Calculated properties

Compound & Symmetry & Functional & L* & CIELAB a* (+ red, − green) & b* value & CIE 1976 a,b chroma \\
\hline
orthorhombic Ca-Cu-Zn compound CaCuZn$_{3}$ & #63 & r2SCAN & 93 & -2 & 3 & 4 \\
MgIr2Si2 & I4/mmm & r2SCAN & 75 & -2 & 2 & 3 \\
tetragonal strontium platinum gold silicide (Sr$_{2}$Pt$_{3}$AuSi$_{4}$) & #115 & r2SCAN & 81 & 1 & 9 & 9 \\
monoclinic La$_{4}$GeSbTe$_{2}$ & #10 & r2SCAN+rVV10 & 64 & -3 & -1 & 3 \\